Computed values

When Si,Sn:HfO₂, orthorhombic Pbcn, 3.12% Si + 3.12% Sn on cation sites (stress-free, one quasi-random Hf30SiSnO64 cell) is calculated with r²SCAN+rVV10, the effective coordination number of silicon is 5.8, the mean bond length of silicon atoms is 1.836 Å, the effective coordination number of hafnium is 5.8, the mean bond length of hafnium atoms is 2.079 Å, the effective coordination number of tin is 5.9 and the mean bond length of tin atoms is 2.058 Å.
We ran r²SCAN+rVV10 on HfO₂ + 3.12 at.% Si + 3.12 at.% Ti (cation basis), orthorhombic Pbca, antipolar (stress-free, one quasi-random Hf30SiTiO64 cell) and found that its effective coordination number of silicon is 4.7, its mean bond length of silicon atoms is 1.769 Å, its effective coordination number of hafnium is 6.8, its mean bond length of hafnium atoms is 2.130 Å, its effective coordination number of titanium is 6.3 and its mean bond length of titanium atoms is 2.034 Å.